Simulation summary

elemental silicon, substitutional tellurium, charge +1, spin 1/2, about Td symmetry, nucleus: Si with 4 Si at 2.36 Å, 5.91 Å from the atom with the most spin, mean of 12 alike by PBEsol on HSE06 geometries (remark: probably depends on the cell's size; sensitive to the k-mesh; rough, as it's sensitive to the k-mesh; the isotropic part lacks core polarization) => isotropic ²⁹Si hyperfine coupling a -5.07 MHz, axial ²⁹Si hyperfine coupling b (A∥ = a + 2b) -0.13 MHz
3C-carborundum, silicon–carbon divacancy, 3C polytype, charge 0, spin 1, about C3v symmetry, nucleus: Si with 4 C at 1.83 to 1.91 Å, 1.83 Å from the atom with the most spin, mean of 6 alike by PBEsol on HSE06 geometries (remark: the isotropic part lacks core polarization) => isotropic ²⁹Si hyperfine coupling a 7.27 MHz, axial ²⁹Si hyperfine coupling b (A∥ = a + 2b) -0.48 MHz
beta-Si3N4 (P63/m), Pt on Si's site, charge -1, spin 1/2, about C1 symmetry, nucleus: Si with 4 N at 1.66 to 1.75 Å, 3.18 Å from the atom with the most spin, mean of 2 alike by DD-PBE0 on HSE06 geometries (remark: the isotropic part lacks core polarization) => isotropic ²⁹Si hyperfine coupling a 9.85 MHz, axial ²⁹Si hyperfine coupling b (A∥ = a + 2b) -1.13 MHz